Ag2Zn2Al (C2/c), (111) surface
functional: r2SCAN meta-GGA
surface formation energy: 0.9 J/m2

cubic Ni<sub>2</sub>TiIn intermetallic (No. 225), (111) slab, without spin polarization
functional: r2SCAN meta-GGA
surface formation energy: 2.0 J/m2

wolframite-type VInO<sub>4</sub> (No. 13), (111) slab
functional: r2SCAN meta-GGA
surface formation energy: 0.8 J/m2

Mn5SiB2 (I4/mcm), (213) surface
functional: r2SCAN meta-GGA
surface formation energy: 2.3 J/m2

orthorhombic Fe<sub>5</sub>Pt intermetallic (No. 65), (110) slab
functional: r2SCAN meta-GGA
surface formation energy: 2.5 J/m2

triclinic CoNi<sub>7</sub>Si<sub>8</sub> (cobalt nickel silicide) (No. 2), (100) slab, without spin polarization
functional: DFT (PBEsol)
surface formation energy: 2.1 J/m2

TiZnAl2 (P4/mmm), (212) surface
functional: r2SCAN meta-GGA
surface formation energy: 1.8 J/m2

sodalite-type Al<sub>6</sub>Ca<sub>4</sub>O<sub>13</sub>, (321) slab
functional: r2SCAN meta-GGA
remark: may be polar
surface formation energy: 1.5 J/m2

NbNiAs (Pnma), (101) surface, no spin
functional: r2SCAN+rVV10
surface formation energy: 2.0 J/m2

Na2HgSiTe4 (C2), (10-1) surface
functional: r2SCAN+rVV10
surface formation energy: 0.4 J/m2

monoclinic C<sub>4</sub>P<sub>2</sub>F<sub>12</sub> (No. 14), (100) slab
functional: r2SCAN+rVV10
surface formation energy: 0.1 J/m2

orthorhombic RbCdAuS<sub>2</sub> (rubidium cadmium gold sulfide) (No. 54), (212) slab
functional: r2SCAN meta-GGA
surface formation energy: 0.4 J/m2